PBEsol run on BrCl₃PbSr (space group Pmm2, no. 25) (remark: doubtful: the cell and its end members may not have kept one structure) finished: formation energy referenced to the P4/mmm phases of SrPbCl₄ and SrPbBr₄ = 8.835 meV atom⁻¹